NaTl₂Al₃F₁₂ [R-3m, rhombohedral] was studied in r²SCAN, where its formation energy equals -3.39 eV per atom.
NaAs4O6At [P6/mmm] was studied in r2SCAN+rVV10, where its formation energy equals -1.29 eV per atom.
CuAu-ordered InGaSb₂ was studied in r2SCAN+rVV10, where its formation energy equals -0.19 eV per atom.
NaSbBr₄ [C2, monoclinic] was studied in r2SCAN+rVV10, where its formation energy equals -1.01 eV per atom.
BaMgZnS₃ [Cmcm, orthorhombic] was studied in r²SCAN, where its formation energy equals -1.67 eV per atom.
Within r²SCAN, Na₅AgS₃ [C2/c, monoclinic] is found to have a formation energy of -1.07 eV per atom.
Ba12Pd6Bi [Im-3] was studied in r²SCAN, where its formation energy equals -0.54 eV per atom.
Within r²SCAN, Y₂PtGa [P2₁/m, monoclinic] is found to have a formation energy of -1.03 eV per atom.
Within r²SCAN, Ti₆Rh₅Ge [Immm, orthorhombic] is found to have a formation energy of -0.72 eV per atom.
Within r2SCAN+U, K₃CrO₄ [Fmm2, orthorhombic] is found to have a formation energy of -1.96 eV per atom.
Within r²SCAN, Sc₆PtTe₂ [P-62m, hexagonal] is found to have a formation energy of -0.96 eV per atom.
Within r2SCAN+U, Cu₃CoCl₂F₆ [C2/m, monoclinic] is found to have a formation energy of -1.64 eV per atom.
Within r²SCAN, Y₈Ge₅As [I-4, tetragonal] is found to have a formation energy of -1.08 eV per atom.
Within r2SCAN+rVV10, Tl3MnSb2Se6 [C2/m] is found to have a formation energy of -0.47 eV per atom.
Within r²SCAN, Ca₂Rh₄IrB₄ [Fmmm, orthorhombic] is found to have a formation energy of -0.71 eV per atom.
Fr2NaGaCl6 [Fm-3m] was studied in r2SCAN+rVV10, where its formation energy equals -1.97 eV per atom.
Hf2Co [I4/mcm] was studied in r²SCAN, where its formation energy equals -0.21 eV per atom.
Na₂EuP₄O₁₂ [P4/nbm, tetragonal] was studied in r²SCAN, where its formation energy equals -2.55 eV per atom.
Within r²SCAN, Hf₃Zr₃NiBi₂ [P-62m, hexagonal] is found to have a formation energy of -0.42 eV per atom.
Within r²SCAN, Sc₂CrFe₃ [P6₃/mmc, hexagonal] is found to have a formation energy of -0.04 eV per atom.
HfZrMnRh [P4mm] was studied in r²SCAN, where its formation energy equals -0.49 eV per atom.
LaIr₂Zn₂B [P4/mmm, tetragonal] was studied in r²SCAN, where its formation energy equals -0.63 eV per atom.
CoGaAl₂ [Cmcm, orthorhombic] was studied in r²SCAN, where its formation energy equals -0.23 eV per atom.
YSc3Te6 [P21/m] was studied in r2SCAN+rVV10, where its formation energy equals -1.46 eV per atom.